LAK gives PtPdSi (F4̄3m, No. 216) a calculated bandgap energy of 0.00 eV.
DFT-HSE06 gives KNbO₃ (P4mm, No. 99) (-4.5% uniaxial deformation along [001]) a calculated bandgap energy of 2.86 eV.
DFT (LDA) predicts that HgHBr (P1, No. 1) (lattice parameters set to HgHI values) has a calculated bandgap energy of 1.12 eV.
DFT-PBEsol gives MnPt₈ (I4/mmm, No. 139) ([100], [001] shear strain component = +2.25%) a calculated bandgap energy of 0.00 eV.
DFT-r2SCAN predicts that BiInO₃ (Pmc2₁, No. 26) has a calculated bandgap energy of 2.74 eV.
DD-RSH-CAM gives HfTeS₄ (C2/m, No. 12) a calculated bandgap energy of 1.46 eV.
DFT-r2SCAN predicts that NaIBr₂ (P6₃/mmc, No. 194) has a calculated bandgap energy of 1.43 eV.
DFT-HSE06 predicts that MoW₂H₃ (Cmcm, No. 63) has a calculated bandgap energy of 0.00 eV.
TASK predicts that Rh4As4Se3S (Cm) (remark: doubtful: so small a gap may close between the k-points) has a calculated bandgap energy of 0.03 eV.
DFT-HSE06 predicts that LuGaCO (R3̄m, No. 166) has a calculated bandgap energy of 1.59 eV.
LDA (VWN) predicts that Nb₅Mo (Cmmm, No. 65) has a calculated bandgap energy of 0.00 eV.
r²SCAN+SOC gives La3Tl3S3TeSe2 (Cm) a calculated bandgap energy of 1.87 eV.